{"compound": "orthorhombic Th2B2C3", "space_group": "Pnnm, #58", "system": "(121) surface", "method": "r2SCAN meta-GGA", "WF [eV]": 2.82}
{"compound": "tetragonal Al2SnTe", "space_group": "I-42d, #122", "method": "r2SCAN+rVV10", "bulk modulus [GPa]": 48}
{"compound": "triclinic AlSbO4·H2O", "space_group": "P-1, #2", "method": "the RPA on the volume (on r2SCAN's orbitals)", "V0 (RPA) [Å3/atom]": 10.32}
{"compound": "triclinic Cu4Mo5O17", "space_group": "P-1, #2", "method": "r2SCAN meta-GGA", "bulk modulus [GPa]": 86}